Calculated properties

trigonal AgUBr6 (space group No. 162)
functional: r2SCAN+rVV10
effective hole mass parallel to the ab plane: 3.6 mₑ
hole effective mass along the c axis: 1.1 mₑ

monoclinic ZnFeO(PO4) (space group No. 9)
functional: r2SCAN+U
hole effective mass along the c axis: 0.86 mₑ
hole mass along the b-axis: 5.3 mₑ
hole effective mass perpendicular to the bc plane: 8.2 mₑ

hexagonal KPbP (space group No. 186)
functional: r2SCAN+rVV10
effective hole mass parallel to the ab plane: 1.1 mₑ
hole effective mass along the c axis: 0.26 mₑ

monoclinic C10H10Cl2N2 (space group No. 15)
functional: r2SCAN+rVV10
hole eff. mass (12° from bc-plane normal): 4.0 mₑ
effective mass of holes at 12° to the c-axis: 32 mₑ
hole mass along the b-axis: 42 mₑ

orthorhombic AlH2Cl3 (space group No. 63)
functional: r2SCAN+rVV10
hole mass along the b-axis: 1.8 mₑ
hole effective mass along the c axis: 5.9 mₑ
hole effective mass along the a axis: 12 mₑ

rhombohedral K3Ag3P2 (space group No. 166)
functional: r2SCAN+rVV10
effective hole mass parallel to the ab plane: 0.67 mₑ
hole effective mass along the c axis: 1.9 mₑ

Al2S2IBr (space group Cm)
functional: r2SCAN+rVV10
hole mass along the b-axis: 0.27 mₑ
hole effective mass along the c axis: 7.9 mₑ

C21H28N2O6 (space group P1)
functional: r2SCAN+rVV10
hole effective mass along the a axis: 0.74 mₑ

orthorhombic Cs2PtTe2 (space group No. 71)
functional: r2SCAN+rVV10
hole mass along the b-axis: 0.70 mₑ
hole effective mass along the a axis: 1.0 mₑ
hole effective mass along the c axis: 2.2 mₑ

monoclinic Cs3Ce2ScS6 (space group No. 12)
functional: r2SCAN+rVV10
hole mass along the b-axis: 36 mₑ
hole effective mass along the a axis: 36 mₑ

trigonal K3InC12O12F18 (space group No. 147)
functional: DFT-r2SCAN
effective hole mass parallel to the ab plane: 33 mₑ

monoclinic Ca2NiRhO6 (space group No. 14)
functional: r2SCAN+U
hole effective mass m_h* at 20° to the [101] axis: 5.3 mₑ
hole mass along the b-axis: 15 mₑ
hole effective mass m_h* at 15° to the [10−1] axis: 31 mₑ

monoclinic LaY2In3Te6 (space group No. 12)
functional: r2SCAN+rVV10
hole effective mass perpendicular to the ab plane: 0.15 mₑ
hole effective mass along the a axis: 0.21 mₑ
hole mass along the b-axis: 0.21 mₑ

tetragonal AgPN2 (space group No. 122)
functional: DFT-r2SCAN
effective hole mass parallel to the ab plane: 1.6 mₑ
hole effective mass along the c axis: 1.6 mₑ

triclinic K2AgPS4 (space group No. 2)
functional: r2SCAN+rVV10
hole mass m_h at 12° off the b-axis: 0.88 mₑ
hole eff. mass (22° from bc-plane normal): 2.1 mₑ
m_h* (2° from c*): 4.5 mₑ

trigonal Ba2Mn2F11 (space group No. 145)
functional: r2SCAN+U
hole effective mass along the c axis: 15 mₑ